formula; symmetry; theory; remark; result
CoIn; Pm-3m; DFT-HSE06; "doubtful; without LO-TO splitting"; ω_max(Γ) 157 cm-1
Y2CrN; C2/m; DFT (LDA); -; "density of states N(E) averaged over approximately E_F ± 0.4 eV 0.949 states/eV per atom; spin polarization around the Fermi energy -10.04 %; largest local magnetic moment (spin contribution) 3.634 μ_B"